Calculated properties

According to r2SCAN+D3(BJ)-ATM, V substituting for Pt (next to 6 Se) in PtSeTe [C2/m] (1 in 12) (remark: doubtful: it includes the strain energy of another functional's geometry) has a substitutional energy of -1.0 eV.
At the PBEsol level, monoclinic Ir$_2$Co$_2$NiAl$_5$ [P2/m] shows a ΔH$_f$ of -0.7 eV/atom.